{"compound": "Q³ α-cristobalite SiO2(101) surface (4.9 SiOH nm⁻²)", "system": "those unreacted O-H bonds that were held in place (3 per cell) around the step O-H* + HfBr4 → O-HfBr3* + HBr, supercell cross-section 1.6 nm²", "method": "finite-field PBEsol", "remark": "not checked against measurements; the product may have lower forms; each bond is taken as a local mode", "total IR absorption intensity of these bonds' stretches in the step's product state (E-field along the surface normal) [km/mol]": 31}
{"compound": "a-In–Ga–Zn–O with cation ratio In:Ga:Zn = 3:1:1", "system": "O atom (bonded to 4 In; 3.02 Å from the defect) at an O vacancy (charge +2; the missing O was bonded to 1 In, 1 Ga and 1 Zn; nearest metals In at 2.1 Å, Ga at 2.1 Å, Zn at 2.4 Å, In at 3.2 Å and Ga at 3.3 Å)", "method": "r²SCAN", "remark": "such values missed their lab check; a learned potential made the glass", "NQCC C_Q for ¹⁷O [MHz]": 3.23, "electric-field-gradient (EFG) asymmetry η": 0.87}
{"compound": "dissociation of adsorbed SiFCH3 into adsorbed SiCH3 and adsorbed F on the Si-terminated (021) surface of C49-TiSi2 (indexed with a < c < b)", "method": "rev-vdW-DF2", "remark": "not checked against measurements", "surface reaction energy ΔE, each adsorbate in its own cell [eV]": -0.23}
{"compound": "amorphous In-Ga-Zn oxide (In:Ga:Zn = 1:4:1)", "system": "O atom (bonded to 3 Ga; 3.23 Å from the defect) at interstitial H (charge +1; as a hydroxyl; nearest metals Ga at 2.3 Å, Ga at 2.6 Å, In at 2.7 Å, Zn at 3.0 Å and Ga at 3.2 Å)", "method": "r²SCAN", "remark": "not checked against measurements; a learned potential made the glass; without the cell's charged background, about 0.2 eV higher per unit of positive charge; with the core hole its sign may differ", "initial-state O 1s core-level shift (CLS) from the mean O binding energy in the defect-free film [eV]": 0.71, "initial-state contribution to the O 1s binding energy shift, referenced to the same atom with no defect present [eV]": 0.15}